Computed values

Crystal & Space group & Theory & Remark & E_f [eV atom⁻¹] \\
\hline
BaFeO2H & P4/mmm & DFT (PBEsol) & - & -1.58 \\
W5Rh & P4/mmm & MS2 & doubtful: it includes the strain energy of another functional's geometry & 0.15 \\
tetraphosphorus triselenide (P4Se3) & R-3m & vdW-DF & - & 0.11 \\
CuScTe2 & P-4m2 & r2SCAN+D3(BJ) & - & -0.81 \\
Hg2NI & P6_3/mmc & hybrid DFT (HSE06) & - & 0.22 \\
CuAlBr4 & I-4 & r2SCAN-L & - & -1.06 \\
SrIn2As2 & R-3m & hybrid DFT (HSE06) & doubtful: it includes the strain energy of another functional's geometry & -0.75 \\
MnAl6Si2 & P-62m & MACE-MPA-0 (machine-learned potential) & - & -0.06 \\